DFT results

When the band of the symmetric C-H stretch of CH2 bonded to C and Zn (one mode per cell) at the reacting site before the step ZnEt* → Zn* + Et* (earlier: ZnEt2 dissociates at its bond to Et) on bare Ru(0001) (1.0 nm² cell) is calculated with PBEsol, the d_avg of the bonds involved in the stretching mode is 1.105 Å.

When B at the O position (B_O) in bixbyite In2O3 in Ia-3 (relaxed off-site B, interstitial–vacancy-like configuration, defect charge +5, excluding scattering by free electrons and holes) is calculated with PBEsol (partly with r2SCAN force constants) + T-matrix and Boltzmann transport (remark: the same calculation in r2SCAN missed its lab check on dopants that give free carriers; the defect's scattering is probably a little low), the defect concentration nd that lowers κL by 10% at 300 K is 1.3e+19 cm⁻³ and the defect concentration nd that lowers κL by 50% at 300 K is 2.3e+20 cm⁻³.

We ran PBE0-D3(BJ)//ωB97X-D3(BJ) on gaseous B(NH3) (name: ammineboron) (remark: not checked against measurements; the neutral has a lower form; this method's vertical and adiabatic electronic energies are in an impossible order, so at least one is poor) and found that its adiabatic electron affinity EA_ad (anion fragments into a weakly bound complex) is 3.45 eV.

We ran PBEsol on HSE06 geometries on Bi on Si's site next to Pt on Si's site in diamond cubic Si in Fd-3m (charge 0, spin 1/2, about Cs symmetry, nucleus: Bi with 3 Si at 2.62 to 2.63 Å and 1 Pt at 2.65 Å, part of the defect, 2.65 Å from the atom with the most spin) (remark: the ground state is unsure) and found that its net unpaired spin inside the atomic Voronoi polyhedron is 0.101 electrons.

We ran LAK + Landauer transport on Ag substituting for Ni at the Σ3 (111)[1-10] symmetric tilt grain boundary in CsCl-type NiAl (1.76 solute atoms per nm²) (remark: the same calculation in r2SCAN missed its lab check on pure metals' clean boundaries; may not be converged) and found that its RA_doped − RA_clean is 0.071 fΩ m², its areal resistance is 0.789 fΩ m², its mean electron reflectance is 46.0 % and its specific Landauer conductance (per unit area) is 0.5829 ×10¹⁵ S/m².

When one H atom captured by the Si monovacancy in MoSi2 in I4/mmm (H coordinated by 1 Mo and 4 Si) is calculated with r2SCAN, the lowest of the three local vibrational mode energies of H (host atoms fixed) is 40 meV, the intermediate ħω of the three localized H modes in a rigid host lattice is 40 meV and the energy of the highest of the three local vibrational modes of H in a frozen host lattice is 213 meV.

We ran r2SCAN+rVV10 on the etch step (*N)SiF3 + HCl(g) + NH3(g) → *NH + NH3(g) + SiClF3(g) (HCl breaking the last Si-N back bond, with NH3 as the proton's relay; once the site has reacted with 2 HF) on β-Si3N4(0001) with NH2 and NH coverages of 6.0 and 6.0 nm⁻² (simulation cell of 1.50 nm²) (remark: not checked against measurements) and found that its energy of reaction for infinitely separated reactants and products is -0.14 eV, its energy of the adsorbed products relative to the separated reactants is -1.54 eV and its total desorption energy of the two gaseous products is 1.40 eV.

When Al3Sc in Pm-3m (L1_2 structure, equibiaxial tension in the (100) plane with equal in-plane strains, free along the normal) is calculated with r2SCAN, the lowest phonon frequency at 6% biaxial strain (small-supercell wavevectors, translational modes excluded, negative if imaginary) is 3.03 THz and the lowest phonon frequency at 8% biaxial strain (small-supercell wavevectors, translational modes excluded, negative if imaginary) is 2.18 THz.

When the band of the O-H stretch of weakly hydrogen-bonded OH bonded to Si (the higher in wavenumber of 2 such; 2 modes per cell) at the reacting site before the step O-H* + RuCp2 → O-Ru(C5H5)* + CpH on Q³ α-cristobalite SiO2(101) surface (4.9 SiOH nm⁻²) (in-plane cell area of 1.6 nm²) is calculated with r2SCAN+rVV10, the d_avg of the bonds involved in the stretching mode is 0.964 Å, the Cartesian force constant of the bonded pair projected onto the bond axis is 48.9 eV/Å² and the d(H···O) is 2.55 Å.

When the reaction Ir(C2H4)2(acac)* → Ir(C2H4)(acac)* + C2H4* on Ir(211) precovered with 4.4 Al per nm² (1.82 nm² cell, acac: acetylacetonate) is calculated with harmonic transition-state theory on optB88-vdW//rev-vdW-DF2 (remark: the same calculation in rev-vdW-DF2 missed its lab check on clean surfaces' barriers; DFT didn't follow the whole path; may be too fast, as any rise to the separated fragments isn't counted), the log10 of the reactive sticking probability at 300 °C is 0.0.

When α-Ga2O3 (R-3c) doped with F on 1.04% of the O sites (6.5×10²⁰ cm⁻³) (without spin-orbit coupling, periodic arrangement of neutral dopant atoms, undoped bulk r2SCAN cell dimensions) is calculated with r2SCAN (remark: not checked against measurements), the change in VBM energy due to doping, with the host atom cores as reference is -0.019 eV, the retained spectral weight at the valence band maximum (VBM) is 97 %, the atom-projected weight of F at the valence band edge EV is 0.0 %, the CBM energy of the doped crystal relative to the pristine CBM, after alignment at the host cores is -0.056 eV, the retained spectral weight at the conduction band minimum (CBM) is 99 % and the F share of the CB edge is 0.3 %.

We ran PBEsol on Si at the Σ13 (510)[001] symmetric tilt grain boundary in bcc W (one solute atom per 0.77 nm²) (remark: the same calculation in r2SCAN missed its lab check) and found that its segregation energy at the preferred site with respect to the substitutional position in bulk W (negative = exothermic) is -1.79 eV.

We ran PBEsol on Ag2Ca in Imma (remark: not checked against measurements) and found that its ρλ along the a axis at constant λ is 11.9 ×10⁻¹⁶ Ω m², its ρ₀λ product along b (constant mean free path approximation) is 18.8 ×10⁻¹⁶ Ω m², its (ρ₀λ)_c, constant mean free path is 15.8 ×10⁻¹⁶ Ω m² and its ρλ averaged over directions at constant λ is 15.0 ×10⁻¹⁶ Ω m².

We ran HISS on a Ge vacancy adjacent to C at the Si position (V_Ge–C_Si) in zinc-blende Si0.5Ge0.5 (ordered-alloy cell, N↑ − N↓ equivalent to 1 μB with defect charge -1 and 0 μB with defect charge -2) (remark: the same atoms are lower as another defect; from an extrapolated curve; such barriers missed their lab check, and real ones can be far lower) and found that its classical hole capture barrier at charge -2 from the configuration coordinate diagram is 1.30 eV.

When vanadium at the Mg position in ordered Mg0.5Zn0.5Se in P-4m2 (ordered alloy) is calculated with HSE06 (remark: this method missed its lab check on levels), the PL FWHM (300 K, hole capture, initial charge 0) is 0.37 eV.

We ran DD-RSH-CAM on Cr at the Al position (Cr_Al) in ordered In0.5Al0.5P in P-4m2 and found that its shortest Cr–P bond length, q = 0 is 2.41 Å, its off-centre displacement of the Cr atom at charge 0 is 0.15 Å, its shortest Cr–P bond length, q = -1 is 2.47 Å and its off-centre displacement of the Cr atom at charge -1 is 0.01 Å.

We ran LAK on r2SCAN geometries on a Ga atom (bonded to 5 O; 3.44 Å from the defect) at an O vacancy with one H 2.3 Å away (charge -1; as H on metal; the missing O was bonded to 2 In and 2 Zn; the metals nearest to the vacant site are Zn at 1.6 Å, In at 1.8 Å, Zn at 1.9 Å, In at 2.3 Å and Ga at 3.4 Å) in amorphous InGaZnO4 quenched at 270 K/ps (remark: such values missed their lab check; a learned potential made the glass; it may ionize in a larger cell; metals trap two of the electrons, and in HSE06 such forms are almost never as stable as charge +1) and found that its C_Q (e²qQ/h) of ⁷¹Ga is 23.5 MHz.

We ran rev-vdW-DF2 on the band of the bend of SiH bonded to three Mo (the lower in wavenumber of 2 such; one mode per cell) at the reacting site after the step SiH3(NiPr2) → SiH3* + NiPr2* on clean Mo(110) (in-plane cell area of 1.1 nm²) (remark: not checked against measurements; the product may have lower forms) and found that its IR intensity per cell with the field normal to the surface is 1.4 km/mol.

We ran PBEsol on zinc blende AlN co-doped with 4.17% In and 4.17% Lu on the cation sites (fully relaxed, single Al44In2Lu2N48 SQS) (remark: not checked against measurements) and found that its ΔE vs. wurtzite (B4) is 46.1 meV per formula unit.

We ran TASK on r2SCAN geometries on AlAs (F-43m) at a substitutional Ge doping level of 6.8×10²⁰ cm⁻³ (Al-site dopant fraction x = 3.12%) (without spin-orbit coupling, periodic arrangement of neutral dopant atoms, undoped bulk r2SCAN cell dimensions) (remark: not checked against measurements) and found that its doped-to-undoped conduction band velocity ratio at the filling level for one electron per dopant, corrected for supercell band folding is 0.98, its unfolded CB spectral weight at EF assuming 1 e⁻ per dopant is 92 %, its fraction of conduction-band weight on germanium at the level one electron per dopant would fill to is 7.6 % and its contribution of the replaced host atom to the conduction band before doping, at the Fermi level for one electron per dopant is 1.7 %.

We ran DD-r2SCAN on Ti at the Si position (Ti_Si) in sinoite (N2OSi2) (μ_tot(q = -1) = 1 μB, μ_tot(q = -2) = 2 μB) (remark: one charge is never the lowest (negative U); such barriers missed their lab check, and real ones can be far lower) and found that its classical thermal barrier for electron capture from the 1D configuration-coordinate model, starting charge state -1 is 0.01 eV and its Marcus barrier height for electron trapping at the defect with charge -1 is 0.01 eV.

We ran r2SCAN on HSE06 geometries on Mo at the Ga position (Mo_Ga) in α-GaN (charge +2, spin 1/2, about Cs symmetry, nucleus: N with 1 Mo at 1.93 Å and 3 Ga at 2.03 Å, 1.93 Å from the atom with the most spin) and found that its ¹⁴N nuclear quadrupole coupling constant is 0.72 MHz and its net unpaired spin inside the atomic Voronoi polyhedron is 0.044 electrons.

We ran r2SCAN on HSE06 geometries on Ti at the Si position adjacent to a Si antisite on the C site (Ti_Si–Si_C) in 4H-CSi in P6_3mc (4H polytype, charge -1, spin 1/2, on the quasi-cubic site of C and the quasi-cubic site of Si, about Cs symmetry, nucleus: Si with 3 Si at 2.17 Å and 1 Ti at 2.35 Å, part of the defect, 2.35 Å from the atom with the most spin) (remark: a mean over unlike nuclei or directions) and found that its net unpaired spin inside the atomic Voronoi polyhedron is 0.012 electrons.

When B2Zr in P6/mmm (AlB2-type phase, stretched in the [0001] direction under uniaxial stress conditions) is calculated with r2SCAN (remark: this method missed its lab check), the ideal strength in tension (first peak of the true stress vs. strain curve) is 55.1 GPa and the ideal strength normalized by Young's modulus is 0.139.

We ran HSE06 on r2SCAN geometries on an O atom (neighbours In at 2.20 Å (which has 6 O), In at 2.22 Å (6 O), In at 2.23 Å (5 O), In at 2.28 Å (5 O); 2.51 Å from the defect) at interstitial H (charge -1; as H on metal; nearest metals In at 1.9 Å, In at 1.9 Å, Ga at 3.2 Å, Ga at 3.3 Å and Ga at 3.3 Å) in amorphous In-Ga-Zn oxide (In:Ga:Zn = 3:1:1) (remark: such values missed their lab check; a learned potential made the glass; usually not the lowest form at this charge) and found that its ¹⁷O quadrupole coupling constant (C_Q) is 2.09 MHz and its quadrupolar asymmetry parameter ηQ is 0.59.

When the reaction of GeH(SiH3)2–OH (model compound for SiGe) with HF and the H3O⁺ ion that cleaves the Ge–O linkage in water (reactants plus 3 explicit H2O, preformed etchant complex conc. 1 M, associative mechanism) is calculated with ωB97M-V/SMD//B3LYP-D4 (remark: this method missed its lab check; the change with temperature is unreliable; rough, as its top isn't a saddle), the effective activation Gibbs energy at 80 °C (maximum rise above the lowest preceding minimum, reactants included) is 19.7 kJ/mol and the log10 of the per-bond transition state theory rate in s⁻¹ at 80 °C with 1 M preformed etchant complex is 9.9.

When substitutional indium on an tungsten site in a-W64B20N16 (mean of the per-site values) is calculated with r2SCAN (remark: a learned potential made the glass), the Bader charge of In is 0.52 e, the Bader volume of In is 14.3 Å3, the local moment on the In atom is 0 μ_B and the separation of the indium atom from its closest neighbor is 2.29 Å.

When an O vacancy adjacent to Sc at the Hf position (V_O–Sc_Hf) in ordered Hf0.5Zr0.5O2 in Pc (O site, 2 Hf + 1 Zr neighbours at a mean 2.11 Å, net moment 1 μB at charge +2 and 0 μB at charge +1) is calculated with HISS (remark: such values missed their lab check), the Eem for electron capture at q = +2 (vertical, if radiative) is 4.06 eV.

When an O atom (bonded to 4 Zn; 3.58 Å from the defect) at an O vacancy (charge 0; the missing O was bonded to 5 Zn; nearest metals Zn at 1.9 Å, Zn at 2.0 Å, Zn at 2.1 Å, Zn at 2.4 Å and Zn at 2.6 Å) in gallium zinc oxide (amorphous, 1 Ga per 5 Zn) is calculated with r2SCAN (remark: not checked against measurements; a learned potential made the glass; with the core hole its sign may differ), the initial-state O 1s core-level binding energy shift relative to the O average in the defect-free film is -0.13 eV and the initial-state O 1s core-level binding energy shift relative to the same atom in the defect-free structure is -0.04 eV.

When a Ga atom (neighbours O at 1.83, 1.87, 1.93, 2.03 and 2.09 Å; nearest metal Ga at 3.01 Å; 2.85 Å from the defect) at interstitial H (charge +1; as a hydroxyl; nearest metals Ga at 2.6 Å, Ga at 2.6 Å, In at 2.7 Å, Zn at 2.8 Å and Ga at 2.8 Å) in non-crystalline In–Ga–Zn oxide with [In]:[Ga]:[Zn] = 2:3:1 is calculated with r2SCAN (remark: such values missed their lab check; a learned potential made the glass; includes a lasting rearrangement of the glass), the C_Q (e²qQ/h) of ⁷¹Ga is 15.5 MHz and the quadrupolar asymmetry parameter ηQ is 0.76.

When Li at an interstitial site adjacent to Ca at the Ga position (Li_i–Ca_Ga) in monoclinic Ga2O3 (charge +1, spin 1/2, on the Ga site with 6 O at a mean 2.00 Å, about C1 symmetry, nucleus: Ga with 4 O at 1.80 to 1.91 Å, 1.91 Å from the atom with the most spin) is calculated with HSE06 (remark: the isotropic part lacks core polarization), the gallium-69 hyperfine parameter along the principal axis of weakest coupling is -68.2 MHz, the ⁶⁹Ga principal hyperfine coupling constant (second largest in magnitude) is -72.6 MHz and the gallium-69 hyperfine parameter along the principal axis of strongest coupling is -74.9 MHz.

When an In atom (with a share of the trapped electrons; neighbours O at 2.13, 2.14, 2.19 and 2.24 Å; nearest metal In at 2.78 Å; 2.05 Å from the defect) at an O vacancy (charge 0; the missing O was bonded to 3 In and 1 Ga; nearest metals In at 1.9 Å, In at 2.1 Å, In at 2.3 Å, Ga at 2.9 Å and Zn at 3.3 Å) in non-crystalline In–Ga–Zn oxide with [In]:[Ga]:[Zn] = 3:1:2 is calculated with LAK on r2SCAN geometries (remark: such values missed their lab check, which had only other elements; a learned potential made the glass), the ¹¹⁵In quadrupolar coupling constant C_Q is -173 MHz and the quadrupolar asymmetry parameter ηQ is 0.51.